DFT results

Formula & Space group & System & Functional & Mixing energy [meV per atom] & Regular solution parameter Ω [eV per shared site] & Theoretical density [g/cc] & Departure of the cell volume from Vegard's law (positive if larger) [%] \\
\hline
Mn$_{0.5}$Sc$_{0.5}$B$_2$ & #191 & random-alloy phase & r²SCAN & 33.7 & 0.404 & 4.38 & 1.4 \\